First-principles data

Calculations on the aqueous [Ag(NH2OH)2(H2O)2]⁺ ion (seesaw, singlet, ligand bound by 2 amine N, protonated at O on N ×2; ligand, in any protonation state: hydroxylamine) with B3LYP-D4/C-PCM with 12 explicit outer waters yield a mean silver–amine nitrogen bond length of 2.197 Å, an average Ag–Ow bond distance of 2.811 Å, a H-bond count with outer waters (solute as donor) of 6 and a number of solute–outer water hydrogen bonds with the solute as acceptor of 5.